formula; space group; system; method; remark; result; experiment
(100) trirutile Li₂GeF₆ surface; -; 9.2 Å film; PET-MAD-S 1.6 (machine-learned potential); -; surface energy γ 0.97 J m-2; -
(100) Au₂Zr surface; #139; 8.9 Å film; r²SCAN+SOC; -; density of states N(E) averaged over approximately E_F ± 0.2 eV 0.635 states/eV per atom; -
fergusonite YNbO4; C2/c; Ba substituting for Nb, 1 in 4; DFT-PBEsol; doubtful; cell spin magnetic moment 3 Bohr magnetons; -
TaMo15; Pm-3m; neutral Ta-on-Mo antisite (site 1 of 4), 32-atom cell, Ta-rich; DFT-r2SCAN; -; formation energy -0.59 eV; -
Zn₂V₉Si₁₆; #1; close pair; DFT-r2SCAN; -; d_min(Zn–Zn) 2.496 angstrom; -
(100) AlZn₂Y₂ surface; #127; 13.8 Å film; DFT-HSE06; -; computed band-gap energy 0.00 eV; -
Al₆Ni₂CoRu₃; #38; neutral vacant Ru site (next to 8 Al, 1 Ni and 5 Ru), 24-atom cell; DFT-r2SCAN; -; density of states N(E) averaged over approximately E_F ± 0.4 eV 0.331 states/eV per atom; -
AlHf₄C₂Se; #187; -; MS-PBEl; -; density of states N(E) averaged over approximately E_F ± 0.4 eV 0.237 states/eV per atom; -
Zn₅Mn₂; #15; -; HISS; not the ground state; computed band-gap energy 0.00 eV; -
CuMg₃Sr; #11; neutral vacant Sr site, 60-atom cell; DFT-PBEsol; -; density of states N(E) averaged over approximately E_F ± 0.4 eV 0.543 states/eV per atom; -
orthorhombic perovskite AlScO₃; -; Ni-for-Al substitution, 1 in 8; WC; doubtful: it includes the strain energy of another functional's geometry; substitutional energy 6.30 eV; -
C40 CrSi₂; -; Au-for-Cr substitution, 1 in 9; vdW-DF-cx; -; computed HOMO-LUMO gap 0.000 eV; -
(110) Zn₂HgS₃ surface; #36; 7.6 Å film; DFT-HSE06; -; ionisation energy 6.65 eV; -
AlGa₅N₆; #21; neutral vacant Ga site (site 1 of 3), 24-atom cell, from the pure elements; DFT-r2SCAN; doubtful: the cell, or its vacuum, may be too small for this result; formation energy 7.10 eV; -
ordered W₀.₅Mo₀.₅; -; film, in (111) orientation,, about 7 Å thick, with Ru for the outermost W; HISS; -; computed band-gap energy 0.00 eV; -
Fe2NiAs; I4/mmm; (100) surface, 3.5 Å film; DFT-HSE06; -; work function 4.14 eV; -
(100) PtSrAs surface; #109; 12.8 Å film; DFT-PBEsol; doubtful; density of states N(E) averaged over approximately E_F ± 0.2 eV 0.423 states/eV per atom; -
W₂Ta₃N₅; #187; neutral Ta on the W site, 40-atom cell, from the pure elements; PET-OMAD-S (machine-learned potential); -; formation energy -2.35 eV; -
Mo₃Ta₂S₁₀; -; neutral Mo on the Ta site (site 2 of 2) in a sheet, 30-atom cell, from the pure elements; r²SCAN+D3(BJ)-ATM; -; formation energy 0.66 eV; -
(110) IrV₂Ti surface; #216; 8.5 Å film; r²SCAN+D3(BJ)-ATM+SOC; -; work function 4.60 eV; -
Mg2SiO4; P-3m1; Pt substituting for Si, 1 in 6; r²SCAN0; -; "computed largest energy gap near the Fermi level 4.939 eV; computed HOMO-LUMO gap 4.939 eV"; undoped Mg2SiO4 (forsterite, Pnma): band gap = 7.8 eV
(112̄0) Ga₂LaSi₂ surface; #164; 12.8 Å film; DFT (LDA); doubtful: it includes the strain energy of another functional's geometry; surface energy γ 1.03 J m-2; -
(010) Pt₂La₃Ge₄ surface; #12; 4.3 Å film; r²SCAN+D3(BJ)-ATM; doubtful: it includes the strain energy of another functional's geometry; surface energy γ 1.32 J m-2; -
Ag₂ZnMg₃F₁₀; #8; -; PET-MAD-S 1.6 (machine-learned potential); -; "G_H 27.48 GPa; Hill Young's modulus E_H 73.49 GPa; highest Γ-point phonon frequency of the simulation cell 522.4 cm^-1; ΔE_mix vs. Cmcm Mg₂AgF₅ and Cmcm Zn₂AgF₅ 1.264 meV per atom; Poisson's ratio (Voigt–Reuss–Hill average) 0.337; aggregate compressional wave velocity V_P 4.962 km/s"; -
MgSrO₂; #152; -; SevenNet-0 (machine-learned potential); -; "C44 36.46 GPa; highest Γ-point phonon frequency of the simulation cell 610.7 cm^-1; Poisson's ratio (Voigt–Reuss–Hill average) 0.306; aggregate compressional wave velocity V_P 5.908 km/s; transverse acoustic velocity v_T in polycrystalline form 3.125 km/s; Debye temperature from elastic constants 414.2 K"; -
Ga₂Ca₄N; #141; -; WC; doubtful: it includes the strain energy of another functional's geometry; enthalpy of formation -0.76 eV atom⁻¹; -
InCu₂Pd; #123; neutral vacant Cu site, 32-atom cell; DFT-r2SCAN; -; "mean outward displacement of first-shell atoms from the defect site -0.008 angstrom; largest host-atom relaxation distance 0.145 angstrom"; -
Hf2TaSSe5; P3m1; neutral Se vacancy (site 5 of 5), 36-atom cell; r²SCAN+D3(BJ); -; density of states N(E) averaged over approximately E_F ± 0.4 eV 0.358 states/eV per atom; -
TiSn2S2Se4; C2/m; sheet, 2 layers; mBEEF; -; electron affinity (EA) 5.87 eV; -
BaCoO3; Cmcm; (100) surface, 8.5 Å film; DFT-HSE06; doubtful; electron affinity (EA) 4.62 eV; -
(100) Ru₅Nb₂Ta surface; #55; 5.4 Å film; DFT-PBEsol; -; work function 4.28 eV; -
(110) Au₄Ta surface; #139; 6.2 Å film; DFT-r2SCAN; -; "average nearest-neighbour interatomic distance 2.817 angstrom; slab thickness between the outermost nuclei 4.219 angstrom; minimum atomic pair distance r_min 2.746 angstrom"; -